Simulation summary

With r2SCAN+rVV10, we obtain for F8InNb in P21212 an E_form of -3.15 eV per atom.

With r2SCAN+rVV10, we obtain for Au2OSe4Zr in P21/m an E_form of -0.98 eV per atom.

With r2SCAN meta-GGA, we obtain for Si3W in Fddd an E_form of -0.15 eV per atom.

With r2SCAN+rVV10, we obtain for Cu3P2V in P4/nmm an E_form of -0.21 eV per atom.

Calculations on HfO5W in P-1 with r2SCAN+rVV10 yield an E_form of -2.96 eV per atom.

With r2SCAN+rVV10, we obtain for ordered Ba0.5Sr0.5AuAs in Pmma an E_form of -1.06 eV per atom.

Calculations on BeCd2Te3 in Cc with r2SCAN+rVV10 yield an E_form of -0.48 eV per atom.

With r2SCAN meta-GGA, we obtain for Nb4O5 in P42/nmc an E_form of -2.41 eV per atom.

With r2SCAN meta-GGA, we obtain for Ag4BaO3 in Cmcm an E_form of -0.82 eV per atom.

With r2SCAN meta-GGA, we obtain for Au2Hf2O5 in Pmn21 an E_form of -2.47 eV per atom.

With r2SCAN meta-GGA, we obtain for BaGa5Ti3 in C2/m an E_form of -0.49 eV per atom.

Calculations on Ag4CaO3 in P-1 with r2SCAN meta-GGA yield an E_form of -0.90 eV per atom.

With r2SCAN+U, we obtain for CaMn2O6Pb in Pmc21 an E_form of -2.04 eV per atom.

Calculations on GeMoO4 in P-1 with r2SCAN meta-GGA yield an E_form of -1.92 eV per atom.

With r2SCAN meta-GGA, we obtain for N4Nb3 in C2/m an E_form of -1.16 eV per atom.

With r2SCAN meta-GGA, we obtain for CuF7Ni in Imma an E_form of -1.59 eV per atom.

Calculations on MgNiPtS4Zn in Pm with r2SCAN+rVV10 yield an E_form of -0.85 eV per atom.

Calculations on BiFr5H2 in Ibam with r2SCAN+rVV10 yield an E_form of -0.33 eV per atom.

With r2SCAN meta-GGA, we obtain for Ge3MoN4 in Pmc21 an E_form of -0.24 eV per atom.

With r2SCAN meta-GGA, we obtain for Ca2O6SbSc in P21/c an E_form of -2.97 eV per atom.

Calculations on Cu2O5Ti in C2/c with r2SCAN meta-GGA yield an E_form of -1.50 eV per atom.

With r2SCAN+rVV10, we obtain for BiCdSbSnTeZn in P3m1 an E_form of -0.15 eV per atom.

With r2SCAN+rVV10, we obtain for Sb2Se7V in C2/m an E_form of -0.33 eV per atom.

With r2SCAN meta-GGA, we obtain for B6Be4H27Li in P42 an E_form of -0.13 eV per atom.